DFT results

orthorhombic HfGeSi (Fdd2, orthorhombic) | r²SCAN+rVV10, from the Fermi surface | mean plasma frequency: 5.97 eV